Computed values

According to r2SCAN + T-matrix, the point defect K_i in Si (charge state +1) (remark: not checked against measurements) has a resonant phonon-scattering frequency of 7.4 THz.
At the PBEsol (partly with r2SCAN force constants) + T-matrix level, the point defect Ga_Si in 3C-SiC [F-43m] (charge state -1) (remark: not checked against measurements; the defect's scattering is probably a little low; a weak resonance can come from the cell's size) shows a resonant phonon-scattering frequency of 5.6 THz.
At the r2SCAN + T-matrix level, the point defect Cd_C in cubic C [Fd-3m] (charge state -2) (remark: not checked against measurements) shows a resonant phonon-scattering frequency of 5.9 THz.